LDA predicts that HfP2S6 (space group Fdd2) has a harmonic mean of the directional hole effective masses of 1.457 m_e.

LDA predicts that fcc Ni (no spin) (remark: doubtful: the average over energy may be far from the value at the Fermi level itself, and can even change the other way) has a DOS near EF (about ±0.4 eV) of 2.175 states/eV per atom.

PBE predicts that AgAu3Sn4 (space group R3) (+0.5% biaxial strain in the (0001) plane) has a DOS near EF (about ±0.2 eV) of 0.459 states/eV per atom, a strain energy of 0.215 meV/atom and an average of the two in-plane principal stresses (tension taken as positive) of 0.339 GPa.

GW (G0W0@PBE) predicts that HfO4Si (space group Cmmm) has a computed energy gap of 3.67 eV. As measured, HfO4Si (amorphous) has a band gap of 6.0 eV.

rev-vdW-DF2 gives FeSbTe4 (space group P2/m) a cell length a of 5.527 Å, a b lattice parameter of 3.936 Å, a length of lattice vector c of 7.368 Å, a density of 7.146 g/cm³, a mean nearest-neighbour (NN) spacing of 2.651 Å and an angle between the a and c axes of the conventional cell of 94.18 deg.

PET-OMAD-S (machine-learned potential) predicts that BaHg2As2 (space group I4/mmm) (-2.4% uniaxial strain along [110]) has a strain energy of 1.945 meV/atom and a longitudinal stress in uniaxial tension (+) or compression (−) of -1.047 GPa.

PBE+D3(BJ) gives Mo4S3Se4Te (space group Cm) (+3% uniaxial strain along [100], other dimensions held) a computed energy gap of 0.72 eV.

r2SCAN gives Hf4S3SeTe4 (space group P3m1) a computed energy gap of 0.00 eV.